Calculated properties

formula; symmetry; system; functional; theoretical min. direct gap [eV]
rhombohedral Ga2 Mg3 O6; R3m; keeping the Mg3In2O6 lattice; hybrid DFT (HSE06); 3.269